First-principles data

Al-doped monoclinic ZrO$_2$ (P21/c) with Al on 6.25% of cation sites and charge-compensating vacancies on 1.56% of O sites, clamped to the polar phase's (001) plane at -2% biaxial strain, in its own lowest orientation, one quasi-random Zr30Al2O63 cell / r2SCAN+rVV10 (remark: not checked against measurements) / mean static relative permittivity at constant strain: 19.4 / clamped out-of-plane static dielectric constant with the long axis normal to the film and the 2-fold axis in-plane: 16.6 / mean high-frequency relative permittivity: 4.80 / lowest principal clamped static permittivity ε^S: 15.9 / ε$_2$^S (static, ε$_1$^S ≤ ε$_2$^S ≤ ε$_3$^S, principal values): 20.4 / ε$_{max}$^S (static, largest principal value): 21.8
single gas-phase pair of neutral O and Kr atoms, lowest electronic state found, spin-unrestricted / scalar-relativistic ωB97M-V (remark: unlike r2SCAN's) / number of unpaired electrons (n$_α$ − n$_β$) at r = 0.5 Å: 0.00
elementary step SiH$_2$F$_2$* → SiH$_2$F* + F* at the Ni/Si-terminated (111) surface of NiSi / r2SCAN+rVV10//rev-vdW-DF2 (remark: the same calculation in rev-vdW-DF2 missed its lab check) / forward activation barrier from the adsorbed reactant: 0.53 eV / apparent activation energy relative to the gas-phase reactant: 0.23 eV
polar orthorhombic Hf$_{0.5}$Zr$_{0.5}$O$_2$ (space group 29) with a cation-site Si fraction of 6.25%, (001) film at -3% biaxial strain, one quasi-random Hf15Zr15Si2O64 cell / r2SCAN+rVV10 / average Bader charge of Si: 3.29 e / average Bader charge of Hf: 2.72 e / average Bader charge of Zr: 2.69 e / average Bader charge of O: -1.37 e